Simulation summary

When Hf3Mn4Al intermetallic [R-3m] is calculated with r2SCAN, the density of states within about 0.2 eV of the Fermi energy is 0.598 states/eV per atom, the spin polarization near EF is -38.39 %, the VRH shear modulus G is 56.17 GPa, the E_VRH is 146.6 GPa, the elastic stiffness constant C11 is 202.4 GPa and the elastic stiffness constant C12 is 91.88 GPa.